Calculations on PtSeS [P2_1/c] with PBEsol yield an average distance from Pt to its 4 nearest neighbors of 2.364 angstrom.

Calculations on Pd3Pt5Se8 [P1] with PBEsol yield an average distance from Pt to its 4 nearest neighbors of 2.437 angstrom.